Computed values

Within OFR2, the (110) surface of MoRu3Al2 (P4/mmm) (8.4 Å film) is found to have an average DOS within approximately ±0.2 eV of the Fermi level of 0.644 states/eV per atom.
Within r2SCAN, a (112̄0) surface slab of Co₃Cu (about 7 Å thick ({110} on the underlying cubic axes), with Pt for the outermost Cu) is found to have an average DOS within approximately ±0.2 eV of the Fermi level of 0.772 states/eV per atom, a spin polarization ratio near the Fermi energy of -55.78 % and a largest single-site spin moment (m_max) of 2.103 μ_B.
Within PBEsol+SOC, the (110) face of Hf₂MnRh (P4/mmm) (4.5 Å film) is found to have an average DOS within approximately ±0.2 eV of the Fermi level of 1.038 states/eV per atom, a largest single-site spin moment (m_max) of 2.085 μ_B and a largest absolute orbital contribution to an atom's magnetic moment of 0.016 μ_B.
Within HSE06, the (10-10) surface of Sc3PtGa5 (P-62m) (22.9 Å film) is found to have an average DOS within approximately ±0.2 eV of the Fermi level of 0.263 states/eV per atom.